First-principles data

At the PBEsol+SOC level, Tm₂O₂Te (P3̄m1) shows a density of states within about 0.2 eV of the Fermi level of 3.186 states/eV per atom, a largest spin moment on one atom of 1.408 μB and a largest orbital moment on one atom, in size of 2.517 μB.

At the GGA-PBEsol level, MgRh4CoGa2 (P4/mmm) (+1.2% shear strain between [001] and [110]) shows a density of states within about 0.2 eV of the Fermi level of 0.783 states/eV per atom, a spin polarisation near the Fermi level of -59.37 %, a largest spin moment on one atom of 1.969 μB, an energy relative to the unstrained cell of 0.608 meV/atom and a shear stress of 1.339 GPa.

At the r²SCAN level, W₂TaGe (Ama2) shows a density of states within about 0.2 eV of the Fermi level of 0.388 states/eV per atom.

According to GGA-PBEsol, Cu₄Pt₃Co (C2/m) has a density of states within about 0.2 eV of the Fermi level of 0.746 states/eV per atom, a spin polarisation near the Fermi level of -51.43 % and a largest spin moment on one atom of 1.683 μB.